DFT results

SrAgIn intermetallic [No. 44], -0.75% equibiaxial strain in (001)
functional: MVS
near-Fermi-level density of states (DOS, window half-width ≈ 0.2 eV): 0.495 states/eV per atom

Sn<sub>2</sub>S<sub>2</sub>SeTe [No. 156]
functional: LDA+SOC
near-Fermi-level density of states (DOS, window half-width ≈ 0.2 eV): 0.225 states/eV per atom

CaScTaPt<sub>2</sub> intermetallic [No. 119]
functional: optB88-vdW
near-Fermi-level density of states (DOS, window half-width ≈ 0.2 eV): 0.602 states/eV per atom

hafnium titanium vanadium nitride (HfTiVN<sub>3</sub>) [No. 156], (0001) biaxial strain, ε<sub>∥</sub> = +1.6%, ε<sub>⊥</sub> = 0
functional: hybrid DFT (HSE06)
near-Fermi-level density of states (DOS, window half-width ≈ 0.2 eV): 0.374 states/eV per atom
strain-induced change in total energy: 9.850 meV per atom
average of the two in-plane principal stresses (tension taken as positive): 9.470 GPa

L12 MnNi<sub>3</sub> [No. 221], in the Ni<sub>3</sub>Pd lattice
functional: DFT-PBEsol
near-Fermi-level density of states (DOS, window half-width ≈ 0.2 eV): 1.087 states/eV per atom
spin polarisation of the electronic states near the Fermi level: 1.23 %
largest on-site spin moment: 3.240 μ_B
experiment: unstrained MnNi3 (Pm-3m): ordered moment = 3.18 μB (powder, for Mn, ordered, W = 0.905, neutron diffraction)

indium gallium sulfide (InGaS<sub>2</sub>) [No. 140], in the InAlS<sub>2</sub> lattice
functional: SCAN+rVV10
near-Fermi-level density of states (DOS, window half-width ≈ 0.2 eV): 0.046 states/eV per atom

ZrTaNbRu<sub>3</sub> intermetallic [No. 99]
functional: vdW-DF-C09
near-Fermi-level density of states (DOS, window half-width ≈ 0.2 eV): 0.963 states/eV per atom

Ti<sub>4</sub>Cr intermetallic [No. 87]
functional: HSE03
near-Fermi-level density of states (DOS, window half-width ≈ 0.2 eV): 0.894 states/eV per atom

calcium manganese arsenide (CaMn<sub>2</sub>As<sub>2</sub>) [No. 164]
functional: r²SCAN+SOC
remark: not the ground state
near-Fermi-level density of states (DOS, window half-width ≈ 0.2 eV): 0.293 states/eV per atom
largest on-site spin moment: 4.365 μ_B
maximum absolute m<sub>orb</sub> over all atomic sites: 0.006 μ_B

Ta<sub>2</sub>Sn intermetallic [No. 139]
functional: DFT (r2SCAN)
near-Fermi-level density of states (DOS, window half-width ≈ 0.2 eV): 0.384 states/eV per atom
average v<sub>F</sub>: 5.512 10⁵ m/s
isotropically averaged Drude plasma energy: 4.342 eV
intraband plasma energy for polarisation parallel to the basal plane: 4.133 eV
free-carrier plasma energy in the c direction: 4.732 eV
mean ρ<sub>0</sub> × λ over crystal directions: 16.94 10⁻¹⁶ Ω m²

calcium rhodium arsenide (CaRhAs) [No. 187]
functional: DFT-PBEsol
near-Fermi-level density of states (DOS, window half-width ≈ 0.2 eV): 0.754 states/eV per atom
average v<sub>F</sub>: 4.592 10⁵ m/s
isotropically averaged Drude plasma energy: 5.561 eV
intraband plasma energy for polarisation parallel to the basal plane: 6.500 eV
free-carrier plasma energy in the c direction: 2.875 eV
mean ρ<sub>0</sub> × λ over crystal directions: 9.908 10⁻¹⁶ Ω m²

Sn2SSeTe2 [P3m1], -2% biaxial strain in the (0001) plane
functional: r²SCAN-L
near-Fermi-level density of states (DOS, window half-width ≈ 0.2 eV): 0.254 states/eV per atom